DFT results

compound & case & method & remark & binding energy E$_b$ of the bromine 3d5/2 level with respect to the vacuum level of the surface without adsorbates (calibrated to one measured line) [eV] \\
\hline
hydroxyl-terminated α-Al$_2$O$_3$(0001) at a bridging OH coverage of 15.3 nm⁻² & Br atom (no bond to the surface; accepting 3 H bonds from O) of reacted HBr (split into Br (with no bond to the surface) and H (on O)), coverage 0.73 per nm² & HSE06 ΔSCF on r2SCAN+rVV10 geometries & its lab check passed, but had no case like this; other products may be lower & 72.06 \\